DFT results

According to GGA-PBEsol, Sn substituting for Sb (next to 2 Nb and 8 Ti) in Ti8Nb2CrSb5 (C2) (1 in 10) has a density of states within about 0.4 eV of the Fermi energy of 0.912 states/eV per atom.

According to LDA, a neutral copper antisite on the yttrium site in Cu4MgY (#216) (24-atom cell) has a density of states within about 0.4 eV of the Fermi energy of 0.466 states/eV per atom.

At the GGA-PBEsol level, a neutral lithium interstitial in C2Si7Sn (#8) (30-atom cell) shows a density of states within about 0.4 eV of the Fermi energy of 0.125 states/eV per atom.

At the r²SCAN level, Al2Co3Hf (#164) shows a density of states within about 0.4 eV of the Fermi energy of 0.373 states/eV per atom, a spin polarisation in the vicinity of the Fermi level of 51.81 % and a largest local spin magnetic moment μ_spin of 0.970 Bohr magnetons.

At the GGA-PBEsol level, a neutral vacancy on the zinc sublattice in RuSn4Zn (#140) (24-atom cell) (remark: doubtful) shows a density of states within about 0.4 eV of the Fermi energy of 0.261 states/eV per atom.

At the GGA-PBEsol level, Pd substituting for Ru (next to 8 Ru and 4 Ti) in TiTaRu6 (P4/mmm) (1 in 24) shows a density of states within about 0.4 eV of the Fermi energy of 1.125 states/eV per atom.

At the GGA-PBEsol level, a neutral vacancy on the gold sublattice (site 4 of 6) in Au12Ba (#12) (26-atom cell) shows a density of states within about 0.4 eV of the Fermi energy of 0.254 states/eV per atom.

According to r²SCAN, Au2NiPd3Zn2 (#69) has a density of states within about 0.4 eV of the Fermi energy of 0.592 states/eV per atom, a spin polarisation in the vicinity of the Fermi level of -44.51 %, a shear modulus (VRH average) of 47.13 GPa, a VRH Young's modulus of 129.0 GPa, a largest local spin magnetic moment μ_spin of 0.651 Bohr magnetons and a ν_VRH of 0.369.